Calculations on L12 PdCu3 (Pm-3m) with RPBE yield a softest optical mode frequency at q = 0 (negative if unstable) of 144.5 cm⁻¹.

Calculations on Al4SeS3 (P-3m1) (P-3m1 order with 17% unlike pairs) with r2SCAN (remark: doubtful: it includes the strain energy of another functional's geometry) yield a ΔE_f of -0.97 eV/atom.

With r2SCAN, we obtain for K2TaSbO6 (Fm-3m) a softest optical mode frequency at q = 0 (negative if unstable) of 156.6 cm⁻¹.

With PBEsol, we obtain for rhombohedral AsGa (R3̄m, rhombohedral) (on the lattice of GaP) (remark: doubtful: the gap is so narrow that the bands may be crossed or inverted) a computed VBM–CBM gap of 0.08 eV. As measured, AsGa (phase not stated) has a band gap of 1.42 eV (approximate, undoped).

Calculations on trigonal LuO₆ScTi₂ (P3̄m1, trigonal) (+2.4% biaxial strain in the (10-10) plane, other dimensions held) with PBE yield an electronic DOS in a window of about ±0.2 eV centered on the Fermi energy of 0.487 states/eV per atom, a spin polarization near E_F of 62.26 %, a highest spin magnetic moment among all atomic sites of 0.483 μ_B, a strain-induced change in total energy of 15.66 meV atom⁻¹ and an average in-plane stress (σ_xx + σ_yy)/2 (tensile > 0) of 8.526 GPa.

Calculations on orthorhombic Ag₃Cd₂Eu (Cmmm, orthorhombic) (on the lattice of EuAg3Au2) with PBEsol yield a highest spin magnetic moment among all atomic sites of 6.562 μ_B.

With rev-vdW-DF2, we obtain for orthorhombic F₂HP (P2₁2₁2₁, orthorhombic) (+1% biaxial strain in the (001) plane) a computed minimum direct energy gap of 3.432 eV.

Calculations on a freestanding sheet of HfS₂ with HSE06@PBE yield a conduction band minimum below the vacuum level of 4.70 eV.